DFT results

| crystal | symmetry | case | functional | cutoff frequency for 50% of the phonon heat transport in 100 nm grains [cm^-1] | cutoff frequency for 90% of the phonon heat transport in 100 nm grains [cm^-1] |
|---|---|---|---|---|---|
| rhombohedral MnZrO₃ | R3c | at 600 K | r2SCAN+U | 84 | 245 |